Computed values

cubic Mo in Im-3m, decohesion at a (100) layer of silver atoms substituting for molybdenum, silver sheet concentration 2.52/nm², equivalent to 1 in every 4 primitive planar cells, neutral supercell, split at an interlayer distance of 1.58 Å by RPBE on rescaled r²SCAN geometries (remark: the same calculation in r2SCAN missed its lab check; may be of another magnetic state) => change in relaxed work of separation per Ag atom (bulk-to-surface segregation energy, negative if embrittling) -2.83 eV, change in relaxed work of separation ΔW_sep/W_sep,0 relative to the pure crystal -18.9 %